compound; symmetry; method; remark; result
tetragonal CuMg2Pd; P4/mmm; GGA-PBEsol; -; "elastic constant C44 64.34 GPa; Poisson's ratio (Hill average) 0.333; longitudinal speed of sound in a polycrystal 4.796 km/s; transverse speed of sound in a polycrystal 2.400 km/s; elastic Debye temperature 322.6 K"
hexagonal Al3CuIr2Y3; P-62m; MACE-MPA-0 (machine-learned potential); -; "elastic constant C44 61.81 GPa; Poisson's ratio (Hill average) 0.312; longitudinal speed of sound in a polycrystal 4.474 km/s; transverse speed of sound in a polycrystal 2.336 km/s; elastic Debye temperature 290.6 K"
tetragonal Ag3Ni; P4/mmm; PET-OMat-S (machine-learned potential); -; "elastic constant C44 53.58 GPa; Poisson's ratio (Hill average) 0.380; longitudinal speed of sound in a polycrystal 3.771 km/s; transverse speed of sound in a polycrystal 1.657 km/s; elastic Debye temperature 221.5 K"
tetragonal NiP2Si; P-4m2; PET-OMat-S (machine-learned potential); -; "elastic constant C44 38.80 GPa; Poisson's ratio (Hill average) 0.369; longitudinal speed of sound in a polycrystal 6.341 km/s; transverse speed of sound in a polycrystal 2.892 km/s; elastic Debye temperature 377.5 K"
rhombohedral CdHgSSe; R3m; Stillinger-Weber (force field); -; "elastic constant C44 25.11 GPa; Poisson's ratio (Hill average) 0.295; longitudinal speed of sound in a polycrystal 3.797 km/s; transverse speed of sound in a polycrystal 2.046 km/s; elastic Debye temperature 228.4 K"
Ta4Nb; R-3m; MACE-MPA-0 (machine-learned potential); -; "elastic constant C44 33.88 GPa; Poisson's ratio (Hill average) 0.421; longitudinal speed of sound in a polycrystal 3.962 km/s; transverse speed of sound in a polycrystal 1.461 km/s; elastic Debye temperature 187.4 K"
tetragonal Pb5S4Se; I4/mmm; PET-OMAD-S (machine-learned potential); -; "elastic constant C44 11.59 GPa; Poisson's ratio (Hill average) 0.299; longitudinal speed of sound in a polycrystal 3.293 km/s; transverse speed of sound in a polycrystal 1.764 km/s; elastic Debye temperature 197.3 K"
tetragonal Al3As4In2P; I-4m2; PET-MAD-S 1.6 (machine-learned potential); -; "elastic constant C44 45.60 GPa; Poisson's ratio (Hill average) 0.274; Vickers hardness (empirical estimate) 5.275 GPa; longitudinal speed of sound in a polycrystal 5.072 km/s; transverse speed of sound in a polycrystal 2.832 km/s; elastic Debye temperature 323.4 K"
WAlB4; P6/mmm; MACE-MPA-0 (machine-learned potential); -; "elastic constant C44 42.27 GPa; Poisson's ratio (Hill average) 0.356; longitudinal speed of sound in a polycrystal 7.620 km/s; transverse speed of sound in a polycrystal 3.601 km/s; elastic Debye temperature 584.8 K"
YZrGe; P4/nmm; PET-OMAD-S (machine-learned potential); -; "elastic constant C44 47.60 GPa; Poisson's ratio (Hill average) 0.281; longitudinal speed of sound in a polycrystal 4.622 km/s; transverse speed of sound in a polycrystal 2.550 km/s; elastic Debye temperature 300.6 K"
hexagonal LiO2Ta; P63/mmc; MACE-MPA-0 (machine-learned potential); -; "elastic constant C44 72.27 GPa; Poisson's ratio (Hill average) 0.262; longitudinal speed of sound in a polycrystal 5.712 km/s; transverse speed of sound in a polycrystal 3.244 km/s; elastic Debye temperature 500.7 K"
tetragonal AlSe2Sn; I4/mcm; MACE-MPA-0 (machine-learned potential); -; "elastic constant C44 16.92 GPa; highest zone-centre vibration of the computed cell 379.9 cm⁻¹; Poisson's ratio (Hill average) 0.230; longitudinal speed of sound in a polycrystal 3.622 km/s; transverse speed of sound in a polycrystal 2.145 km/s; elastic Debye temperature 237.3 K"
rhombohedral Cd2Hg2SeTe3; R3m; GGA-PBEsol; -; "elastic constant C44 12.39 GPa; Poisson's ratio (Hill average) 0.355; longitudinal speed of sound in a polycrystal 3.007 km/s; transverse speed of sound in a polycrystal 1.427 km/s; elastic Debye temperature 149.3 K"
trigonal FePdRe; P3m1; PET-OMat-S (machine-learned potential); not the ground state; "elastic constant C44 92.64 GPa; Poisson's ratio (Hill average) 0.257; longitudinal speed of sound in a polycrystal 4.819 km/s; transverse speed of sound in a polycrystal 2.755 km/s; elastic Debye temperature 382.3 K"
tetragonal PdV; P4/mmm; PET-OMAD-S (machine-learned potential); -; "elastic constant C44 137.3 GPa; Poisson's ratio (Hill average) 0.262; longitudinal speed of sound in a polycrystal 6.159 km/s; transverse speed of sound in a polycrystal 3.496 km/s; elastic Debye temperature 484.9 K"
tetragonal GePRh2Sr; I4mm; PET-OMAD-S (machine-learned potential); -; "elastic constant C44 58.69 GPa; Poisson's ratio (Hill average) 0.228; longitudinal speed of sound in a polycrystal 4.299 km/s; transverse speed of sound in a polycrystal 2.553 km/s; elastic Debye temperature 322.9 K"
hexagonal In3Mg3PtRh2; P-62m; PET-OMat-S (machine-learned potential); -; "elastic constant C44 40.15 GPa; Poisson's ratio (Hill average) 0.333; longitudinal speed of sound in a polycrystal 4.054 km/s; transverse speed of sound in a polycrystal 2.030 km/s; elastic Debye temperature 257.0 K"
tetragonal AuCu3Pt2; P4/mmm; GGA-PBEsol; -; "elastic constant C44 116.6 GPa; Poisson's ratio (Hill average) 0.400"
rhombohedral Hf3SeTe2; R32; optB88-vdW; -; "elastic constant C44 100.5 GPa; Poisson's ratio (Hill average) 0.262; longitudinal speed of sound in a polycrystal 4.209 km/s; transverse speed of sound in a polycrystal 2.391 km/s; elastic Debye temperature 279.6 K"
trigonal C5Nb2Ta2W; P3m1; PET-OMat-S (machine-learned potential); -; "elastic constant C44 90.51 GPa; Poisson's ratio (Hill average) 0.301; longitudinal speed of sound in a polycrystal 6.398 km/s; transverse speed of sound in a polycrystal 3.416 km/s; elastic Debye temperature 504.2 K"
trigonal Mg2Pd2Sc; P-3m1; PET-OMAD-S (machine-learned potential); -; "elastic constant C44 31.46 GPa; Poisson's ratio (Hill average) 0.334; longitudinal speed of sound in a polycrystal 4.744 km/s; transverse speed of sound in a polycrystal 2.367 km/s; elastic Debye temperature 295.7 K"
cubic NiScSn; F-43m; r2SCAN meta-GGA; -; "elastic constant C44 38.94 GPa; Poisson's ratio (Hill average) 0.302; longitudinal speed of sound in a polycrystal 5.109 km/s; transverse speed of sound in a polycrystal 2.723 km/s; elastic Debye temperature 337.8 K"
tetragonal CrFePt2; I-4m2; PET-OMat-S (machine-learned potential); -; "elastic constant C44 156.4 GPa; Poisson's ratio (Hill average) 0.242; longitudinal speed of sound in a polycrystal 4.788 km/s; transverse speed of sound in a polycrystal 2.792 km/s; elastic Debye temperature 389.3 K"
tetragonal TiZr4; I4/m; PET-OMat-S (machine-learned potential); -; "elastic constant C44 32.71 GPa; Poisson's ratio (Hill average) 0.365; longitudinal speed of sound in a polycrystal 4.362 km/s; transverse speed of sound in a polycrystal 2.011 km/s; elastic Debye temperature 240.5 K"